Calculated properties

Crystal; Case; Functional; Remark; Bader charge on the attacked Si atom [e]; Bader charge q(C) of the leaving atom [e]
non-crystalline SiCN hydrogenated to 39 at.% H (cell formula Si36N22C28H54); reaction Si-CH3 + H2S → Si-SH + CH4 of one molecule with one Si-CH3 bond, at one 1.85 Å bond picked as typical, with the attacked Si bonded to 1 H, 2 N and 1 C, and the leaving C to 3 H and 1 Si at angles of 110°, 111° and 111° to the bond, before the molecule comes; r2SCAN+rVV10; the glass is a bond-switching model; 2.93; -0.78
porous carbon-doped oxide (SiCOH) with a methyl-to-silicon ratio of 2:3 (Si27C18O45H54 supercell); reaction Si-CH3 + H2O → Si-OH + CH4 of one molecule with one Si-CH3 bond, at one 1.84 Å bond picked as typical, with the attacked Si bonded to 3 O and 1 C, and the leaving C to 3 H and 1 Si at angles of 111°, 111° and 112° to the bond, before the molecule comes; r2SCAN+rVV10; the glass is a bond-switching model; 3.17; -0.77